Simulation summary

compound & case & theory & volume [Å³ per atom] \\
\hline
cubic double perovskite Sr$_2$AlNbO$_6$ & +3% biaxial strain in the (111) plane & PET-OMAD-S (machine-learned potential) & 12.2 \\